LiKTe in P4/nmm, no. 129
functional: GGA-PBEsol
remark: doubtful
lattice thermal conductivity along the c axis at 300 K: 1.329 W/(m K)

GeSi3 in P3m1, +1.6% biaxial strain in the (0001) plane
functional: GGA-PBEsol
remark: doubtful
lattice thermal conductivity along the c axis at 300 K: 37.34 W/(m K)
experimental value: Si0.75Ge0.25 (alloy, amorphous): thermal conductivity = 0.76 W/(m K) (298 K, sputtered film, out-of-plane)

AlGa₂As₃ in I4̄m2, no. 119, +1.5% [100] uniaxial strain
functional: GGA-PBEsol
remark: doubtful
lattice thermal conductivity along the c axis at 300 K: 21.23 W/(m K)

Be₂MgN₂ in P3̄m1, no. 164, +1% [0001] uniaxial strain
functional: GGA-PBEsol
remark: doubtful
lattice thermal conductivity along the c axis at 300 K: 25.74 W/(m K)

B3 ZnO, +1.5% equibiaxial strain in (001)
functional: GGA-PBEsol
remark: doubtful
lattice thermal conductivity along the c axis at 300 K: 52.63 W/(m K)
experimental value: unstrained ZnO (P63mc): thermal conductivity = 54 W/(m K) (single crystal, along c, 300 K)

GaAlP₂ in P4̄m2, no. 115
functional: GGA-PBEsol
remark: doubtful
lattice thermal conductivity along the c axis at 300 K: 37.89 W/(m K)